At the HISS level, Cd incorporated on the Hf sublattice (Cd_Hf) in baddeleyite-type HfO2 (total magnetic moment 1 μB for q = -1 and 0 μB for q = -2) (remark: one charge is never the lowest (negative U); the host also self-traps holes; from an extrapolated curve; such barriers missed their lab check, and real ones can be far lower) shows a ΔEb for hole capture, q = -2 (classical, from potential energy curves along the configuration coordinate) of 0.05 eV.
According to ωB97X-D3(BJ), the transition state of the gas-phase reaction CH3C(O)OH + Si(CH3)(OSiH3)3 → CH4 + Si(OSiH3)3(OC(O)(CH3)) (singlet path; second reactant: a molecular model of a methyl; surface modeled: a low-k organosilicate) has a length of the developing silicon–oxygen bond of 1.88 Å and a Mayer bond order of the incipient Si···O bond of 0.72.
According to hybrid DFT (HSE06), substitutional Be (Be_C) in cubic diamond (C) (total magnetic moment 3 μB for q = +1 and 2 μB for q = 0) (remark: the spin is unsure) has a trap level Et − Ev (0/+1) of 0.10 eV and a trap depth Ec − Et (0/+1) of 5.19 eV.
At the rev-vdW-DF2 level, H/Ir(111) (EtCp precoverage 2.5 nm⁻²) (1.61 nm² surface supercell) shows a total net Bader charge summed over the adsorbate atoms of -0.13 e, an adsorbate-induced work function change of 0.05 eV and an ω_max of the adsorbate (harmonic) of 2085 1/cm.